DFT results

With DFT-r2SCAN, we obtain for Ca3Pd2Zn2P4 in P-3m1 a unscreened plasma energy of free electrons of 3.79 eV, a least unscreened plasma energy over polarisations of 0.35 eV, a lowest plasmon of 1.55 eV, a width of clear window above plasmon of 0.00 eV, a sunlight absorbed by an opaque piece of 60 % and a daylight through a 10 nm film of 52 %. Calculations on LiMg2InTe4 in I-42m with r2SCAN+rVV10 yield an energy above hull of 3 meV/atom, a cohesive energy of 3.12 eV/atom, a density of 4.27 g/cm³ and a formation energy with spin-orbit coupling of -0.877 eV/atom.